First-principles data

- clean amorphous InGaZnO4, Ga atom (bonded to 2 C, and to O of the surface) of intact adsorbed GaEt3, coverage 0.86 per nm²: PBEsol ΔSCF on r2SCAN+rVV10 geometries (remark: its lab check passed, but had no case like this; one small patch, and a learned potential made the glass; partly dissociated, with a bond stretched by over 18%; at best metastable, as a reacted form is lower) Ga 2p3/2 BE shift from the substrate signal 0.01 eV